{"compound": "Fe2Co3Ni4", "space_group": "C2/m", "system": "(001) surface, 10.5 Å film", "method": "MEAM (force field)", "surface energy [J/m²]": 2.11}
{"compound": "HgNaKTe2", "space_group": "I-4m2", "method": "DFT (r2SCAN)", "lattice parameter a [angstrom]": 4.689, "c [angstrom]": 15.32}